a-InZnO (In:Zn = 1:1), In atom (bonded to 5 O; to 6 O without the defect; 2.23 Å from the defect) at an O vacancy holding one H (charge +1; as H on metal; the missing O was bonded to 4 In; nearest metals In at 2.1 Å, In at 2.2 Å, In at 2.2 Å, In at 2.4 Å and Zn at 3.5 Å) | HSE06 on r2SCAN geometries (remark: such values missed their lab check, which had only other elements; a learned potential made the glass) | ¹¹⁵In nuclear quadrupole coupling constant (C_Q) -223 MHz
amorphous In-Ga-Zn oxide (In:Ga:Zn = 4:2:3), In atom (bonded to 6 O; 3.25 Å from the defect) at interstitial H (charge +1; as a hydroxyl; nearest metals In at 2.6 Å, In at 2.7 Å, Zn at 2.9 Å, In at 3.2 Å and In at 3.3 Å) | r²SCAN (remark: such values missed their lab check, which had only other elements; a learned potential made the glass) | ¹¹⁵In nuclear quadrupole coupling constant (C_Q) -98 MHz | asymmetry parameter η of the electric field gradient tensor 0.21